{"formula": "La2FeScO6", "sg": "P4/mmm", "xc": "DFT-PBE", "E_f [eV atom⁻¹]": -2.84}